{"formula": "amorphous Ga14Ge18Se68", "xc": "r2SCAN+rVV10", "remark": "a learned potential made the glass; this method failed its lab check; its conductivities tend to be low", "harmonic Allen-Feldman heat conductivity at room temperature [W/mK]": 0.157, "300 K thermal diffusivity [mm²/s]": 0.119}